First-principles data

With GGA-PBEsol, we obtain for Pb4As2ClBr in P2/m an E_form of -0.44 eV/atom. With r2SCAN-L, we obtain for Sn2Au in #166 an E_form of -0.01 eV/atom. Experimentally, Sn2Au (ε, Pbca) has a formation enthalpy of -42.43 kJ/mol (273 K). With GGA-PBEsol, we obtain for Pd4S in #114 an E_form of -0.24 eV/atom. When it is measured, the formation enthalpy is -67 kJ/mol (298 K). With PBEsol+D3(BJ), we obtain for Ag5Sr in #216 an E_form of -0.13 eV/atom. With r2SCAN+D3(BJ), we obtain for SnAg2BaTe4 in #23 an E_form of -0.63 eV/atom. Calculations on K4ZnSb2 in R-3m with r2SCAN+D4 yield an E_form of -0.53 eV/atom. Calculations on Pb3CdSn2Te6 in Amm2 with MACE-MPA-0 (machine-learned potential) yield an E_form of -0.36 eV/atom. With r²SCAN, we obtain for TiHf2CN2 in #139 an E_form of -1.75 eV/atom.